4H-silicon carbide, Nb substitutional on Si, 4H polytype, charge 0, spin 1/2, on the quasi-cubic site of Si, about C1 symmetry, nucleus: Si with 4 C at 1.85 to 1.89 Å, 3.11 Å from the atom with the most spin; DD-PBE0 on HSE06 geometries (remark: not fully relaxed; the isotropic part lacks core polarization); isotropic ²⁹Si hyperfine coupling a -48.1 MHz; axial ²⁹Si hyperfine coupling b (A∥ = a + 2b) -2.04 MHz